Simulation summary

The reaction Hf* + 4 F* + 4 HI(g) → HfI4(g) + 4 HF(g) at the added Hf atom (originally bonded to 6 F) on HfF4(100) with a single extra HfF4 formula unit (cell area 1.52 nm²) was studied in r2SCAN+rVV10 (remark: this method missed its lab check on which materials etch), where its overall reaction energy per atom removed equals 3.42 eV.
The reaction Hf* + 4 F* + 4 CF3COOH(g) → Hf vacancy + Hf(CF3COO)4(g) + 4 HF(g) at a top Hf atom (originally bonded to 6 F; already out on the surface, 6.3 Å from its lattice site) on fluorinated (-111) facet of m-HfO2 carrying 18.3 F per square nanometre (restructured surface, 1.31 nm² supercell) was studied in ωB97M-V//r2SCAN+rVV10 (remark: r2SCAN+rVV10 missed its lab check on which materials etch; the surface has many rebuilt forms, and lower ones may exist; the surface is metastable, as it has a lower form), where its overall reaction energy per atom removed equals 3.12 eV.